Simulation summary

KCuO (No. 123); hybrid DFT (HSE06); calculated band gap 2.19 eV
CSi11 (No. 8); GFN1-xTB (tight binding); calculated band gap 0.19 eV
In3Ga3N2As4 (Pm); DFT-PBEsol; calculated band gap 0.00 eV
ordered In0.75Al0.25As (No. 8); GW (G₀W₀@PBE); calculated band gap 0.99 eV
Pb3ZrTi2O9 (Cmmm); hybrid DFT (HSE06); calculated band gap 3.30 eV
TaNbO5 (No. 26), under biaxial strain of -1.5% in the (001) plane; PBE0@PBE; calculated band gap 5.39 eV
MoVS4 (No. 187), under biaxial strain of +0.5% in the (0001) plane; rev-vdW-DF2; calculated band gap 0.00 eV
Ba2Zr2Pt3O8 (I4/mmm), on the lattice of Ba2Zr2Ni3O8; DFT (LDA); calculated band gap 0.00 eV
AlB4N3As2 (No. 8); PBEsol+D3(BJ); calculated band gap 0.60 eV
CsRbGe2Br6 (P4/mmm); PBE+D3(BJ); calculated band gap 0.73 eV
ordered Sc0.5In0.5N (No. 166); DFT (r2SCAN); calculated band gap 2.30 eV
ordered Mg0.25Cd0.5Zn0.25S (No. 156), [11-20] axis strained by -3.6%, remaining dimensions unchanged; HSE06@PBE; calculated band gap 2.62 eV
rock-salt aluminum nitride; GW (G₀W₀@PBE); calculated band gap 6.04 eV [experimental value: AlN (hexagonal, P63mc): band gap 6.28 eV (0 K)]
Cu4OCl2 (I4/mmm), at 9 GPa; DFT (LDA) (remark: doubtful: the gap is so narrow that the bands may be crossed or inverted); calculated band gap 0.14 eV
LiTi2O4 spinel, (001) in-plane biaxial strain of +4.5%, no out-of-plane cell relaxation; DFT-PBE; calculated band gap 0.00 eV
Sn2S3Se (P3m1); hybrid DFT (HSE06); calculated band gap 1.50 eV